Calculated properties

Q: What does LAK on r²SCAN geometries give for a Zn atom (bonded to 4 O; 2.69 Å from the defect) at interstitial H (charge +1; as a hydroxyl; nearest metals In at 2.6 Å, Zn at 2.7 Å, In at 2.8 Å, Ga at 3.0 Å and In at 3.1 Å) in reduced-density amorphous InGaZnO₄ (ρ = 5.53 g cm⁻³) (remark: such values missed their lab check; a learned potential made the glass; the sign means little, as η is near 1)?
A: The quadrupole coupling C_Q of ⁶⁷Zn is 12.5 MHz.